With PBEsol, we obtain for Sc2SbS (R-3m) a net moment of 0.00 μB/atom.